{"compound": "otherwise H-terminated Ge(001)-(2×1)", "system": "reaction SiH2I2(g) → SiH2I* + I* (dissociative adsorption) at the two atoms of one dimer (bare Ge and bare Ge), periodic surface cell, 2.56 nm²", "method": "r²SCAN+rVV10", "d(Si-Ge) of the new bond, product [Å]": 2.37, "d(I-Ge) of the new bond, product [Å]": 2.56}
{"compound": "model SiOCH: methylated a-SiO2, 2.8 Si-CH3 nm⁻², 1.4 OH nm⁻²", "system": "reaction HCOOH → CH2O2(CH3)* (in which the surface's Si-C bond parts, with what it took from the surface in brackets), 1.45 nm² surface unit cell, gas-phase pressure of 10 Pa", "method": "transition-state theory on optB88-vdW//r²SCAN+rVV10", "remark": "r2SCAN+rVV10 missed its lab check on sticking probabilities; one patch of a glass that a learned potential made; the slab may have a lower form; with estimated vibrations", "log10[k(250 °C)/s⁻¹] for the adsorbed precursor state reacting": -19.4}
{"compound": "adsorbate-free W (110) facet", "system": "Mo atom (bonded to 6 F) of intact adsorbed MoF6, surface coverage 0.88 nm⁻²", "method": "RPBE ΔSCF on r²SCAN+rVV10 geometries", "remark": "its lab check passed, but had no case like this; partly dissociated, with a bond stretched by over 18%; its calibration, in a metal, may not carry over; at best metastable, as a reacted form is lower; about the mean of a spin-split line; less sure for a transition metal in a compound", "Fermi-referenced Mo 3d5/2 XPS binding energy calibrated to a single measured peak [eV]": 229.65}
{"compound": "reaction Ru(C6H6)* → Ru(cyclo[CCHCHCHCHCH])* + H* on Ru(10-11)", "method": "harmonic transition-state theory on optB88-vdW//rev-vdW-DF2", "remark": "the same calculation in rev-vdW-DF2 missed its lab check on barriers", "log10 of the forward rate constant in s⁻¹ at 200 °C": 5.3, "log10 of the forward rate constant in s⁻¹ at 300 °C": 6.7, "log10 of the forward rate constant in s⁻¹ at 400 °C": 7.7, "log10 of the backward rate constant in site⁻¹ s⁻¹ at 300 °C and unit coverages": 3.7}
{"compound": "gaseous FeI", "method": "PBE0-D3(BJ)", "remark": "a ground state's spin is unsure", "energy of the sextet relative to the quartet [kJ/mol]": -8.4}
{"compound": "NH2⁻ + IrF fragmentation channel in DEA to gaseous IrF(NH2)", "method": "r²SCAN-D4//ωB97X-D3(BJ)", "remark": "not checked against measurements; includes a large, rough spin-orbit shift; a ground state's spin is unsure", "thermodynamic threshold (T = 0 K) [eV]": 3.27}
{"compound": "TS2 (aqueous Si–O cleavage by OH⁻, Si(OH)2F-OSiH3 cluster model of SiO2)", "system": "2 further explicit waters, etchant at 1 mol/L, associative path; at this point: Si-O breaks", "method": "ωB97M-V/SMD//B3LYP-D4", "Wiberg bond index (WBI) for the Si-O bond to the departing group": 0.20, "central Si atomic charge (IAO) [e]": 1.95, "intrinsic atomic orbital (IAO) charge of the departing oxygen [e]": -1.05}
{"compound": "a single Ru adatom on two layers of pseudomorphic Ru on Pt(111)", "method": "transition-state theory on RPBE with r²SCAN+rVV10's prefactor", "remark": "not checked against measurements; the added element's arrangement is assumed", "single-path hopping rate in the most favourable direction at 25 °C [s⁻¹]": 320, "single-path hopping rate in the most favourable direction at 100 °C [s⁻¹]": 32000, "single-path hopping rate in the most favourable direction at 250 °C [s⁻¹]": 6.3e+06, "single-path hopping rate in the most favourable direction at 400 °C [s⁻¹]": 1.2e+08}
{"compound": "TiSi2 (titanium disilicide)", "space_group": "Cmcm", "system": "Ti-rich by 0.2 at.%", "method": "r²SCAN + dilute-defect thermodynamics", "remark": "this method missed its lab check on diffusion in compounds; a lower path may exist", "apparent activation energy for a-axis diffusion by the Ti vacancy mechanism at 300 °C, vacancy formation plus migration [eV]": 6.80, "Q_eff for a-axis diffusion via divacancies at 300 °C, E_f + Em [eV]": 5.02, "apparent activation energy of a-axis diffusion by the Ti interstitial mechanism at 300 °C, including defect formation and migration [eV]": 5.54}
{"compound": "the reaction SiI2OH* → SiI2* + OH* on Si-terminated tetragonal WSi2(112)", "method": "harmonic transition-state theory on optB88-vdW//rev-vdW-DF2", "remark": "the same calculation in rev-vdW-DF2 missed its lab check on barriers; no saddle, as the path falls straight to the products", "log10 of the forward rate constant in s⁻¹ at 200 °C": 12.5, "log10 of the forward rate constant in s⁻¹ at 300 °C": 12.5, "log10 of the forward rate constant in s⁻¹ at 400 °C": 12.5}
{"compound": "Ge dangling bond (backed by two O and one Ge) with added H near the interface of GeO2 on Ge(001) (model 2)", "system": "a-GeO2 side of interface 1, d = 1.2 Å", "method": "DFT-r2SCAN", "remark": "one site in one model; a lower structure may be missing; not checked against measurements", "hydrogen binding energy (positive when bound, relative to the free atom) for a charge-conserving reaction at q = 0 [eV]": 3.24, "binding energy Eb with respect to a free H atom (EF at the Ge VBM, Eb > 0 if bound) [eV]": 2.93, "energy gained on binding a free hydrogen atom when the Fermi level lies at germanium mid-gap [eV]": 3.06, "BE relative to gas-phase atomic H (EC − EF = 0 in Ge, positive = favorable binding) [eV]": 3.11}
{"compound": "a free-standing (100) film of 2 cation layers cut from monoclinic (P21/c) Hf0.5Zr0.5O2", "system": "Hf and Zr in alternate planes, bare", "method": "PBEsol on r²SCAN+rVV10 geometries", "remark": "not checked against measurements", "surface energy (mean of both faces) [J m⁻²]": 1.57, "E_rel (reference: bulk monoclinic P21/c) [meV per cation]": 1342.5, "absolute vacuum-level difference between the two surfaces [eV]": 0.00}